Simulation summary

Formula, Space group, Case, Functional, Remark, Computed minimum vertical band gap [eV]
CH3N3O2Se, "P-1, triclinic", 6 GPa, LDA, -, 3.420
K4Na2AsBi, "P-6m2, hexagonal", -, WC, doubtful: the gap is so narrow that the bands may be crossed or inverted, 0.040